{"compound": "interstitial O in amorphous In-Zn oxide (In:Zn = 2:1)", "system": "at a site where it rests at charge 0 as a peroxide ion, with O bonded to In at 2.26 Å, In at 2.31 Å, In at 2.34 Å, and O bonded to In at 2.22 Å, In at 2.33 Å, Zn at 2.47 Å", "method": "hybrid DFT (HSE06)", "remark": "a learned potential made the glass; not checked against measurements, and a related check on crystals missed; a single hole may be bound too weakly; one site in one model; includes a lasting rearrangement of the glass", "transition level below conduction band (0/-1) [eV]": 0.30}
{"compound": "interstitial O2 in amorphous Ga-Zn-O (Ga:Zn = 2:1)", "system": "at a void-edge site hosting molecular O2 (S = 1) at q = 0, neither O coordinated to a metal", "method": "hybrid DFT (HSE06)", "remark": "a learned potential made the glass; not checked against measurements, and a related check on crystals missed; one site in one model", "transition level below conduction band (0/-2) [eV]": 0.66, "transition level below conduction band (0/-1) [eV]": 0.40, "transition level below conduction band (-1/-2) [eV]": 0.91}
{"compound": "quartz-type germanium(IV) oxide", "system": "arsenic at an interstitial site (As_i)", "method": "hybrid DFT (HSE06)", "remark": "a lower state may be missing; the host's gap may be too narrow; this method missed its lab check", "transition level below conduction band (+1/-1) [eV]": 1.33}
{"compound": "O interstitial in 3:1:2 (In:Ga:Zn) amorphous In-Ga-Zn oxide", "system": "site whose q = 0 relaxed structure is a peroxide, cation distances 1.93 Å (Zn) and 2.44 Å (In) for one O, 2.27, 2.31 and 2.32 Å (all In) for the other", "method": "DD-PBE0", "remark": "a learned potential made the glass; not checked against measurements, and a related check on crystals missed; a single hole may be bound too weakly; one site in one model; includes a lasting rearrangement of the glass; a lower form of another sort isn't counted", "transition level below conduction band (0/-1) [eV]": 0.94, "transition level below conduction band (-1/-2) [eV]": 1.89, "transition level above valence band (0/-1) [eV]": 2.15, "transition level above valence band (-1/-2) [eV]": 1.19}
{"compound": "self-trapped holes (a peroxide at charge +2) in amorphous In-Ga oxide (In:Ga = 1:5)", "system": "on atoms within a few Å of a VBM O site, originally bonded to Ga at 1.77 Å and Ga at 1.78 Å", "method": "HISS", "remark": "a learned potential made the glass; not checked against measurements, and a related check on crystals missed; a single hole may be bound too weakly; one site in one model", "transition level below conduction band (+2/+1) [eV]": 2.16, "transition level below conduction band (+1/0) [eV]": 2.81, "transition level above valence band (+2/+1) [eV]": 1.97, "transition level above valence band (+1/0) [eV]": 1.32}
{"compound": "an adatom of Zr on free-standing monolayer h-BN", "method": "rev-vdW-DF2", "remark": "the electrons may not be bound; the conduction band edge is a weakly bound state; such values missed their lab check", "transition level below conduction band (0/-1) [eV]": 0.16}
{"compound": "interstitial O2 in amorphous In-Zn-O (In:Zn = 1:3)", "system": "at a site beside a void where it rests at charge 0 as a triplet O2 molecule, with O bonded to Zn at 2.45 Å, In at 2.46 Å, and O bonded to Zn at 2.34 Å", "method": "HSE06 (relaxed in HSE06)", "remark": "a learned potential made the glass; not checked against measurements, and a related check on crystals missed; one site in one model", "transition level below conduction band (-1/-2) [eV]": 0.30}
{"compound": "hydrogen interstitial defect in a-In-Mg-O, In/Mg = 5/1", "system": "mean across sites", "method": "HSE06 (relaxed in HSE06)", "remark": "a learned potential made the glass; not checked against measurements; the RPA puts such levels lower in energy; some of its traps are shallow in r2SCAN, and may ionise in a larger cell", "transition level below conduction band (+1/-1) [eV]": -1.00, "transition level below conduction band (+1/-1, after any downhill hop at each charge) [eV]": -1.00}
{"compound": "interstitial H in amorphous In-Al-Zn oxide (In:Al:Zn = 3:1:2)", "system": "154-atom sample no. 1", "method": "DD-PBE0", "remark": "a learned potential made the glass; not checked against measurements", "transition level below conduction band (+1/-1, between each charge's most stable site, counting only the hydride at -1) [eV]": -0.48, "transition level below conduction band (+1/-1, between each charge's most stable site) [eV]": -0.15}
{"compound": "F on O's site in amorphous In-Ga-Zn oxide (In:Ga:Zn = 2:1:1)", "system": "at an O site originally bonded to Ga at 1.86 Å, Ga at 1.90 Å, In at 2.05 Å", "method": "hybrid DFT (HSE06)", "remark": "a learned potential made the glass; not checked against measurements; one site in one model; one of its charges may have a lower form; includes a lasting rearrangement of the glass", "transition level below conduction band (+1/-1) [eV]": -0.30}
{"compound": "F on O's site in amorphous InGaZnO4 (cooled at 270 K/ps)", "system": "at an O site originally bonded to Zn at 1.87 Å, Zn at 1.98 Å, In at 2.08 Å, In at 2.22 Å", "method": "DD-PBE0", "remark": "a learned potential made the glass; not checked against measurements; one site in one model; one of its charges may have a lower form; includes a lasting rearrangement of the glass", "transition level below conduction band (+1/-1) [eV]": -0.60}
{"compound": "an O vacancy holding one H in amorphous In-Ti oxide (In:Ti = 5:1)", "system": "mean over sites", "method": "HISS", "remark": "a learned potential made the glass; not checked against measurements; single trapped electrons weren't searched, and may be lower in hybrids; some of its traps are shallow in r2SCAN, and may ionise in a larger cell; leaves out sites that trap nothing; at some sites another trap is over 1 eV lower", "transition level below conduction band (+1/-1) [eV]": -0.48, "transition level below conduction band (+1/-1, after any downhill hop at each charge) [eV]": -0.54}